Computed values

[OFR2] Ta₂Mo in I4/mmm, No. 139, neutral point defect V(Mo), periodic cell with 27 atoms: density of electronic states g(E) within roughly 0.4 eV on either side of the Fermi level = 0.934 states/eV per atom
[BEEF-vdW] Zr3TiN4 in P-1: density of electronic states g(E) within roughly 0.4 eV on either side of the Fermi level = 0.397 states/eV per atom